cubic potassium bismuthide in No. 225 / HSE06 hybrid DFT / calculated min. direct gap: 0.819 eV
AlIn2As3 in No. 119 / PBE0@PBE / calculated min. direct gap: 1.590 eV